HSE06 ΔSCF on r²SCAN geometries run on amorphous In-Ga-Zn-O (In:Ga:Zn = 1:1:4), O atom (neighbours Ga at 1.84 Å (which has 4 O), Ga at 1.88 Å (5 O), Zn at 2.02 Å (5 O), Zn at 2.25 Å (5 O)), undefected host, quenched structure no. 6 (remark: not checked against measurements; a learned potential made the glass) finished: core-level O 1s binding-energy shift (relative to its element's mean in the defect-free film) = 0.08 eV
HSE06 on r²SCAN geometries run on amorphous ternary oxide containing indium and zinc in a mole ratio of 1 to 1, O atom (bonded to 2 In and 2 Zn; 3.34 Å from the defect) at interstitial H (charge -1; as H on metal; nearest metals In at 1.8 Å, In at 1.9 Å, Zn at 2.9 Å, Zn at 3.0 Å and Zn at 3.2 Å) (remark: such values missed their lab check; a learned potential made the glass; usually not the lowest form at this charge) finished: quadrupole coupling C_Q of ¹⁷O = 3.71 MHz
RPBE on rescaled rev-vdW-DF2 geometries run on S adsorbed on Si-terminated IrSi(011), b<a<c axes, S at 1.3 atoms per nm², energetically preferred site (remark: the same calculation in rev-vdW-DF2 missed its lab check on pure metals) finished: adsorption energy (S taken from gaseous H2S minus H2, negative if exothermic) = -0.72 eV
ωB97M-V//ωB97X-D3(BJ) run on the gas-phase dissociation CrO2(OiPr)2⁺ → CrO2(OiPr)⁺ (rearranged) + OiPr (remark: not checked against measurements; the double hybrid and the other functionals disagree; the ion is at best metastable) finished: dissociation energy at 0 K = 1.59 eV
r²SCAN-D4/SMD//B3LYP-D4 run on aqueous cleavage of the Si-O bond of Si(OH)3-OB(OH)3⁻ (a cluster model of borosilicate glass) by two HF, extra explicit H2O: 3, etchant: 1 mol/L, preassociated, mechanism: associative (remark: this method missed its lab check) finished: Gibbs energy of the reactant complex relative to the separated reactants (25 °C) = -24.9 kJ/mol, Gibbs energy of the first transition state relative to the separated reactants (Si-F forms, 25 °C) = 20.9 kJ/mol, Gibbs energy of the first intermediate relative to the separated reactants (adduct, 25 °C) = 14.8 kJ/mol, Gibbs energy of the second transition state relative to the separated reactants (H transfer, 25 °C) = 42.2 kJ/mol, Gibbs energy of the second intermediate relative to the separated reactants (adduct, 25 °C) = -7.6 kJ/mol, Gibbs energy of the third transition state relative to the separated reactants (Si-O breaks, 25 °C) = 1.3 kJ/mol
r²SCAN ΔSCF on r²SCAN+rVV10 geometries run on pristine iridium (111) substrate, C atom (bonded to 3 H and C) of intact adsorbed (1,5-cyclooctadiene)(ethylcyclopentadienyl)iridium, adsorbate coverage of 0.63 per nm² (remark: not checked against measurements; partly dissociated, with a bond stretched by over 18%) finished: initial-state part of the C 1s shift (relative to C bonded to 3 H and C in gaseous Ir(EtCp)(cod), after adding the adsorbate-free surface's work function) = 1.26 eV
HSE06 hybrid DFT run on ZrHfO4 (Pc), lanthanum-aluminum pair (La_Hf–Al_Hf), polar orthorhombic phase, Hf and Zr in alternate (001) planes, charge -1, spin 1/2, about C1 symmetry, nucleus: Hf with 7 O at 2.08 to 2.20 Å, 3.55 Å from the atom with the most spin (remark: this charge is never the stable one; the isotropic part lacks core polarization) finished: principal ¹⁷⁷Hf hyperfine value (smallest in size) = -10.1 MHz, principal ¹⁷⁷Hf hyperfine value (middle in size) = -10.9 MHz, principal ¹⁷⁷Hf hyperfine value (largest in size) = -11.3 MHz
HSE06 hybrid DFT run on interstitial H in amorphous In-W-O with an In/W atomic ratio of 5/1, per-site values, averaged (remark: a learned potential made the glass; not checked against measurements) finished: lowest single-hop barrier (charge +1, the proton moves to another O) = 0.81 eV